Simulation summary

[RPBE] Si2Sn (space group I-4m2), bismuth replacing tin (BiSn), 1-in-10 replacement (remark: doubtful: it includes the strain energy of another functional's geometry): substitution energy = 1.14 eV
[BLYP] Hf2Ta3C5 (space group R-3m) (remark: doubtful: it includes the strain energy of another functional's geometry): formation energy = -0.87 eV per atom
[r2SCAN] ordered Ga0.75Al0.25Sb0.25P0.25As0.5 (space group Pm) (remark: doubtful: it includes the strain energy of another functional's geometry): energy of mixing from Ga3AlP2As2 and Ga3AlSb2As2 in the Pm structure = 12.53 meV/atom
[PBEsol] rock-salt ClLi (space group Fm-3m): lattice constant a = 5.062 Å; vs measured: a = 5.13 Å (cF8)